Computed values

Formula & Space group & Case & Theory & Result \\
\hline
intermetallic Li$_4$SrBi$_2$ & R$\bar{3}$m, No. 166 & neutral point defect V$_\text{Sr}$, 49-atom cell, from the pure elements & r2SCAN & formation energy E$_f$ 3.79 eV \\
NaCN4H3O & Pmma & - & PBEsol+D3(BJ) & computed E$_g$ (direct) 5.027 eV \\